Simulation summary

GaN (gallium nitride), Fe–In complex (Fe_Ga–In_Ga), q = +1, S = 2, approx. Cs point group | DD-PBE0 on HSE06 geometries | total spin population on the Fe atoms 3.65 electrons | total spin population on the Ga atoms 0.13 electrons | total spin population on the In atoms 0.00 electrons | total spin population on the N atoms 0.21 electrons
β-gallium oxide [C2/m], Fe–Zr complex (Fe_Ga–Zr_Ga), S = 5/2 center of charge +1 and roughly C1 symmetry, on one Ga site coordinated by 6 O at 2.00 Å on average and another by 6 O at 2.00 Å on average | r2SCAN on HSE06 geometries | total spin population on the Fe atoms 4.19 electrons | total spin population on the Ga atoms 0.04 electrons | total spin population on the O atoms 0.76 electrons | total spin population on the Zr atoms 0.00 electrons